With HSE06 + SOC, we obtain for CdGaSbSe (space group R3m) a undoped Seebeck coefficient (600 K) of -284 μV/K and a undoped Seebeck coefficient (900 K) of -220 μV/K.

With r2SCAN + SOC, we obtain for BiZrO4 (bismuth zirconium oxide) (space group P-1) (remark: The undoped crystal's own electrons and holes change the coefficient by 10 μV/K or more up to 10¹⁸ per cm³ at 900 K, and the second set's often at heavier doping and lower temperature too. Those values hang on the gap, and on giving electrons and holes the same relaxation time. r2SCAN usually makes a gap too narrow. HSE06 gives these bands a gap of 2.26 eV) a undoped Seebeck coefficient with scattering by density of states (900 K) of -818 μV/K.

With r2SCAN, we obtain for Cu2MgTiSe4 (copper magnesium titanium selenide) (space group I-42m) a refractive indices for light polarised (across c) of 2.980 and a refractive indices for light polarised (along c) of 3.339.

With r2SCAN, we obtain for SrAu5 (space group P6/mmm) a phonon energy below which half of the resistivity at 77 K lies of 5.2 meV.

With r2SCAN+rVV10, we obtain for Ga7Te10 (gallium telluride) (space group R32) a theoretical band gap of 1.15 eV.

Calculations on AgZnNi2F8 (silver zinc nickel fluoride) (space group C2/m) with HSE06 yield an electronic permittivity of 2.71, a refractive index of 1.65, a birefringence of 0.139, a reflectance below the gap of 0.060 and an electronic polarisability of 12.6 Å³ per formula unit.

Calculations on electrons in InIrSe3 (space group R-3) with r2SCAN + SOC (remark: The undoped crystal's own electrons and holes change the coefficient by 10 μV/K or more up to 10¹⁹ per cm³ at 600 K and up to 10¹⁹ at 900 K, and the second set's often at heavier doping and lower temperature too. Those values hang on the gap, and on giving electrons and holes the same relaxation time. r2SCAN usually makes a gap too narrow. HSE06 gives these bands a gap of 0.73 eV) yield a highest power factor over relaxation time (300 K) of 8.5 ×10¹⁰ W/(m K² s), a highest power factor over relaxation time (600 K) of 20 ×10¹⁰ W/(m K² s) and a highest power factor over relaxation time (900 K) of 30 ×10¹⁰ W/(m K² s).

With HSE06 + SOC, we obtain for n-type conduction in eitelite Na2Mg(CO3)2 a highest power factor over relaxation time (300 K) of 4.6 ×10¹⁰ W/(m K² s), a highest power factor over relaxation time (600 K) of 13 ×10¹⁰ W/(m K² s) and a highest power factor over relaxation time (900 K) of 22 ×10¹⁰ W/(m K² s).

Calculations on n-type conduction in Ti2Pt2GaSb (titanium platinum gallium antimonide) (space group I-42d) with r2SCAN + SOC (remark: The undoped crystal's own electrons and holes change the coefficient by 10 μV/K or more up to 10¹⁹ per cm³ at 900 K, and the second set's often at heavier doping and lower temperature too. Those values hang on the gap, and on giving electrons and holes the same relaxation time. HSE06 gives these bands a gap of 1.34 eV) yield a Seebeck coefficient at 600 K (doping 1e+18 per cm³) of -652 μV/K, a Seebeck coefficient at 600 K (doping 1e+19 per cm³) of -464 μV/K, a Seebeck coefficient at 600 K (doping 1e+20 per cm³) of -273 μV/K and a Seebeck coefficient at 600 K (doping 1e+21 per cm³) of -118 μV/K.

With r2SCAN + SOC, we obtain for valence-band holes in Ag2CuPSe4 (space group I-4) (remark: The undoped crystal's own electrons and holes change the coefficient by 10 μV/K or more up to 10¹⁸ per cm³ at 600 K and up to 10¹⁹ at 900 K, and the second set's often at heavier doping and lower temperature too. Those values, of which some even have their sign reversed, hang on the gap, and on giving electrons and holes the same relaxation time. r2SCAN usually makes a gap too narrow. HSE06 gives these bands a gap of 1.22 eV) a Seebeck coefficient at 300 K (doping 1e+18 per cm³) of 617 μV/K, a Seebeck coefficient at 300 K (doping 1e+19 per cm³) of 422 μV/K, a Seebeck coefficient at 300 K (doping 1e+20 per cm³) of 246 μV/K and a Seebeck coefficient at 300 K (doping 1e+21 per cm³) of 114 μV/K.

Calculations on valence-band holes in Ca3ZnO4 (calcium zinc oxide) (space group P4/mmm) with HSE06 + SOC yield a Seebeck coefficient at 900 K (doping 1e+18 per cm³) of 832 μV/K, a Seebeck coefficient at 900 K (doping 1e+19 per cm³) of 634 μV/K, a Seebeck coefficient at 900 K (doping 1e+20 per cm³) of 436 μV/K and a Seebeck coefficient at 900 K (doping 1e+21 per cm³) of 239 μV/K.

Calculations on RbCu2I3 (space group Cmcm) with r2SCAN+rVV10 (remark: has imaginary modes) yield a most imaginary phonon frequency of -13 cm-1, a highest phonon frequency of 182 cm-1 and a highest longitudinal phonon frequency at gamma of 182 cm-1.